Calculated properties

Calculations on β-SeO2 (space group Pmc21) with r2SCAN+D3(BJ) yield an a-axis lattice constant of 5.088 angstrom, a lattice constant b of 4.497 angstrom and a c-axis lattice parameter of 7.425 angstrom.